compound; symmetry; system; method; near-Fermi-level density of states (DOS, window half-width ≈ 0.2 eV) [states/eV per atom]
Li2VMoO4(010) surface; No. 12; 5.5-Å-thick slab; PBEsol; 0.283
NbMoS4; No. 12; two-dimensional crystal, 1 ML; PBE; 0.525